{"compound": "Mo(110)-(2×1)-O (θ = 1/2, 3-fold hollow sites)", "system": "surface Mo atom (bonded to 2 O and 10 Mo, and to N of the adsorbate; 1.0 Å below the adsorbate-free surface's top heavy atom) beside intact adsorbed HfCp(NMe2)3, coverage 0.89 × 10¹⁴ cm⁻²", "method": "PBEsol ΔSCF on r2SCAN+rVV10 geometries", "remark": "its lab check passed, but had no case like this; at best metastable, as a reacted form is lower", "Mo 3d5/2 XPS peak position on a Fermi-referenced binding-energy scale calibrated with one measured line [eV]": 228.35, "Mo 3d5/2 binding energy shift relative to the substrate peak [eV]": 0.45}